triclinic C₉H₁₂BrNO₃S (#2) by r²SCAN+rVV10 => n(N 2p) per atom summed over filled states 3.5, N 2p-band center vs. VBM (occupied states) -3.89 eV, n(S 3p) per atom summed over filled states 1.5, S 3p-band center vs. VBM (occupied states) -6.48 eV, n(Br 4p) per atom summed over filled states 5.1, Br 4p-band center vs. VBM (occupied states) -1.39 eV
tetragonal Rh₂PtIn (#119) by r2SCAN => volume per atom 15.5 Å3/atom
tetragonal YRuPd₂B (#123) by r2SCAN => distance between the nearest ruthenium and boron atoms 2.09 Å, distance between the nearest palladium and boron atoms 2.13 Å, distance between the nearest yttrium and palladium atoms 2.98 Å
C17H12MnNO4 (P-1) by r²SCAN + spin-orbit coupling => spin splitting of the valence band 0.00 meV, valence-band spin-splitting coefficient α 0.00 eV Å, spin-orbit-induced spin splitting in the conduction band 0.00 meV, conduction-band spin-splitting coefficient α 0.00 eV Å
orthorhombic NbCoB₃ (#63) by r2SCAN => mean atoms-in-molecules (AIM) basin volume for Nb 10.8 Å^3, mean atoms-in-molecules (AIM) basin volume for Co 9.6 Å^3, mean atoms-in-molecules (AIM) basin volume for B 7.6 Å^3
pyrochlore Bi₂Pt₂O₇ by r2SCAN => shear modulus G 82.7 GPa, Young's modulus (Y) 218 GPa, lateral contraction ratio ν 0.32, density ρ 10.8 g/cm³, B 199 GPa, AU 0.10
triclinic KPr(SO₄)₂ (#2) by r2SCAN => elastic stiffness constant C45 3.4 GPa, elastic stiffness constant C46 -5.1 GPa, elastic stiffness constant C56 -12.0 GPa
rhombohedral Ca₂Au₁₅Bi₂ (#166) by r2SCAN => bare plasma frequency ωpl 4.07 eV, root-mean-square Fermi velocity 6.26 ×10⁵ m/s, electrical resistivity times electron MFP 20.2 ×10⁻¹⁶ Ω m², lowest Drude plasma frequency 3.45 eV, ωp,max 5.09 eV, resistivity–mean free path product along the best axis 13.9 ×10⁻¹⁶ Ω m²